Calculated properties

With HSE06 ΔSCF on r2SCAN geometries, we obtain for a Ga atom (neighbours O at 1.80, 1.88 and 1.89 Å; H at 1.61 Å; nearest metal Zn at 2.88 Å; 1.61 Å from the defect) at an O vacancy holding one H (charge +1; as H on metal; the missing O was bonded to 1 In and 2 Ga; nearest metals Ga at 1.8 Å, Ga at 2.0 Å, In at 2.5 Å, In at 3.2 Å and Zn at 3.2 Å) in amorphous InGaZnO₄ quenched at 270 K/ps (remark: not checked against measurements; a learned potential made the glass; includes a lasting rearrangement of the glass; without the cell's charged background, about 0.2 eV higher per unit of positive charge) a Ga 2p core-level binding energy shift relative to the Ga average in the defect-free film of 0.73 eV.